Q: What does DFT-r2SCAN give for SrTlF3 [No. 166]?
A: The formation energy from the elements is -3.28 eV per atom.

Q: What does DFT-r2SCAN give for Pb4AuCs [No. 140]?
A: The net magnetization is 0.00 μB per atom.

Q: What does DFT-HSE06 give for Li3PO2F4 [No. 113]?
A: The mean atomic volume is 12.4 Å^3/atom.

Q: What does r²SCAN+U give for Cr3O4 [I41/amd]?
A: The calculated density is 5.02 g/cm3 and the decomposition energy (negative if stable) is 81 meV atom⁻¹.

Task: estimate the HSE06+D3 result for type-a CuKF3.
Answer: theoretical direct band gap 4.51 eV and calculated density 3.99 g/cm3

Task: estimate the r²SCAN+U result for CoMgF6 [No. 148] (element: Li).
Answer: V_avg for Li intercalation 6.07 V and interstitial lithium storage capacity 131 mAh/g

Task: estimate the DFT-r2SCAN result for Ir3Ti2Zr3 [No. 193] (remark: the magnetic order is undecided).
Answer: largest atomic magnetic moment 0.24 μ_B, net magnetization 0.00 T, modulus of the electron spin polarization P(EF) 0.0 % and energetic preference for ferromagnetism over the lowest-lying alternative ordering -3 meV per magnetic atom

Task: estimate the r²SCAN+D4 result for As6Br6O4Se2 [No. 5].
Answer: calculated density 3.57 g/cm3 and decomposition energy (negative if stable) 88 meV atom⁻¹